Calculated properties

Fe2(HPO3)3 (P63/m) was studied in r2SCAN+U, where its G equals 18.9 GPa, its Young's modulus E equals 45.9 GPa, its Poisson's ratio equals 0.21, its mass density equals 2.81 g/cc, its bulk modulus B equals 22.2 GPa and its universal anisotropy index A^U equals 2.5.
hexagonal GdCl3 was studied in r2SCAN, where its G equals 20.0 GPa, its Young's modulus E equals 51.1 GPa, its Poisson's ratio equals 0.28, its mass density equals 4.46 g/cc, its bulk modulus B equals 34.4 GPa and its universal anisotropy index A^U equals 1.7. Experiment gives it a density of 4.62 g/cm³ (288 to 298 K).